Calculated properties

crystal, symmetry, system, theory, remark, result
La₂Pd₂In, "P4/mbm, No. 127", "(100)-oriented surface, film thickness 3.9 Å", MVS, doubtful, density of states within about 0.2 eV of the Fermi level 0.834 states/eV per atom
BaHg₂, "Imma, No. 74", -, OFR2, -, density of states within about 0.2 eV of the Fermi level 0.719 states/eV per atom
V7W6, R-3m, "(10-11) surface, 12.6 Å film", PBEsol, -, density of states within about 0.2 eV of the Fermi level 1.056 states/eV per atom
SrCrNiP₂, "I4̄m2, No. 119", "(100)-oriented surface, film thickness 7.6 Å", HSE06, doubtful, density of states within about 0.2 eV of the Fermi level 0.402 states/eV per atom
TiTa2NbMo4, R-3m, -, HSE12, -, density of states within about 0.2 eV of the Fermi level 0.823 states/eV per atom
YbFeGe, "C2/m, No. 12", -, r²SCAN, -, density of states within about 0.2 eV of the Fermi level 1.810 states/eV per atom; spin polarisation near the Fermi level -64.73 %; largest spin moment on one atom 2.739 μB
LaSc₅Zn₄, "P4/mmm, No. 123", "(110)-oriented surface, film thickness 7.0 Å", PBEsol, -, density of states within about 0.2 eV of the Fermi level 1.269 states/eV per atom
HfTaV₂S₈, "P2/m, No. 10", "nanosheet, 2 ML", LDA, -, density of states within about 0.2 eV of the Fermi level 0.586 states/eV per atom; spin polarisation near the Fermi level 51.35 %; largest spin moment on one atom 1.052 μB
Ti₄GaSn, "P6̄m2, No. 187", "(112̄0)-oriented surface, film thickness 9.2 Å", rev-vdW-DF2, -, density of states within about 0.2 eV of the Fermi level 1.202 states/eV per atom
MoP₂, "Cmc2₁, No. 36", "(100)-oriented surface, film thickness 7.8 Å", LDA, -, density of states within about 0.2 eV of the Fermi level 0.764 states/eV per atom
Mo5Pt4, I4/mmm, "(110) surface, 5.9 Å film", r2SCAN+SOC, -, density of states within about 0.2 eV of the Fermi level 0.861 states/eV per atom
Sc2SbSe, P-6m2, "(11-20) surface, 5.9 Å film", LDA, -, density of states within about 0.2 eV of the Fermi level 0.608 states/eV per atom
Np2Pt2In, P4/mbm, -, LDA, not the ground state, density of states within about 0.2 eV of the Fermi level 3.430 states/eV per atom; spin polarisation near the Fermi level 81.53 %; largest spin moment on one atom 3.239 μB
Pt₂In₃, "P3̄m1, No. 164", -, v2-sregTM, -, density of states within about 0.2 eV of the Fermi level 0.236 states/eV per atom
LaCu₂P₂, "P4/nmm, No. 129", -, LDA, -, density of states within about 0.2 eV of the Fermi level 0.192 states/eV per atom
Ti₅Ni₃, "P4/mmm, No. 123", "(110)-oriented surface, film thickness 6.3 Å", r2SCAN+rVV10, -, density of states within about 0.2 eV of the Fermi level 1.351 states/eV per atom
La₅AgZn₄, "P4/mmm, No. 123", "(110)-oriented surface, film thickness 7.9 Å", r²SCAN, "doubtful: the cells may differ in a second way, such as a distortion that only some of them made, so their differences needn't come from the stated change", density of states within about 0.2 eV of the Fermi level 0.871 states/eV per atom
YbCu₂Si₂, "I4/mmm, No. 139", -, HISS, -, density of states within about 0.2 eV of the Fermi level 0.240 states/eV per atom
SrMn₂C₂, "I4/mmm, No. 139", "(100)-oriented surface, film thickness 5.3 Å", r²SCAN, doubtful, density of states within about 0.2 eV of the Fermi level 0.430 states/eV per atom; spin polarisation near the Fermi level -36.31 %; largest spin moment on one atom 3.070 μB
CaNiSiGe₂, "I4mm, No. 107", "(100)-oriented surface, film thickness 4.2 Å", vdW-DF-cx, -, density of states within about 0.2 eV of the Fermi level 0.679 states/eV per atom
Fe₂Ir, "C2/m, No. 12", "(001)-oriented surface, film thickness 5.8 Å", r²SCAN, -, density of states within about 0.2 eV of the Fermi level 0.772 states/eV per atom; spin polarisation near the Fermi level -47.22 %; largest spin moment on one atom 3.214 μB
Ta₃MoN₄, "P2/m, No. 10", "(110)-oriented surface, film thickness 7.5 Å", HSE06, -, density of states within about 0.2 eV of the Fermi level 0.389 states/eV per atom
InGa₄Bi, -, "slab cut parallel to the (112̄0) plane, thickness ≈ 7 Å, Sn substituted for the outermost Ga", N12, doubtful, density of states within about 0.2 eV of the Fermi level 0.548 states/eV per atom
CuCoS2, -, "(11-20) film, about 12 Å thick (on the ordered crystal's own axes), with Ni for the outermost Co", PBEsol, -, density of states within about 0.2 eV of the Fermi level 0.274 states/eV per atom
Ag₅Sn, "Cmmm, No. 65", "(010)-oriented surface, film thickness 18.1 Å", PBEsol, -, density of states within about 0.2 eV of the Fermi level 0.343 states/eV per atom
Y₅CuIn₄, "P4/mmm, No. 123", -, vdW-DF2, -, density of states within about 0.2 eV of the Fermi level 0.760 states/eV per atom
Ti3MoIr, Cmcm, -, HSE06, -, density of states within about 0.2 eV of the Fermi level 0.812 states/eV per atom
Hf2MoPd, Fm-3m, "(110) surface, 6.9 Å film", r2SCAN+D3(BJ)+SOC, -, density of states within about 0.2 eV of the Fermi level 0.839 states/eV per atom
ScNiP, "Pnma, No. 62", "(001)-oriented surface, film thickness 7.0 Å", HSE06, -, density of states within about 0.2 eV of the Fermi level 0.369 states/eV per atom
Ti₃Co₂Al₃, "P6̄2m, No. 189", "(101̄0)-oriented surface, film thickness 17.4 Å", WC, -, density of states within about 0.2 eV of the Fermi level 0.710 states/eV per atom
HfTe₂, "R3̄m, No. 166", -, r2SCAN+D3(BJ), -, density of states within about 0.2 eV of the Fermi level 0.168 states/eV per atom; mean Fermi velocity 4.038 10⁵ m/s
Zr₂FePd, "P4/mmm, No. 123", -, r2SCAN-L, -, density of states within about 0.2 eV of the Fermi level 0.818 states/eV per atom; mean Fermi velocity 4.221 10⁵ m/s; spin polarisation near the Fermi level 3.80 %; largest spin moment on one atom 1.572 μB